Computed values

According to r2SCAN, an added Na atom in a-Ni60Nb40 (largest interstitial voids as initial sites, relaxed, arithmetic mean over sites) (remark: a learned potential made the glass) has a net atomic charge of Na at its resting site from Bader analysis of 0.72 e, an atomic volume of Na at its relaxed site from Bader analysis of 6.9 Å^3, an on-site magnetic moment of sodium in its relaxed configuration of 0 μ_B and a nearest-neighbor distance of Na in the relaxed structure of 2.52 Å.